When P at the (11-24)[1-100] symmetric tilt grain boundary in hcp Ru (interstitially segregated, 1.55 solute atoms per square nanometre) is calculated with r2SCAN, the shortest P–Ru interatomic distance is 2.24 Å, the Bader charge on the phosphorus solute is -0.22 e and the dilation normal to the GB plane relative to the clean GB is 0.13 Å.